{"compound": "Cr₂RuSe₄", "space_group": "P-1", "method": "r2SCAN", "formation energy per atom [eV per atom]": -0.60}
{"compound": "AcCuMgSe3", "space_group": "P21/m", "method": "r2SCAN", "calculated bandgap [eV]": 1.17}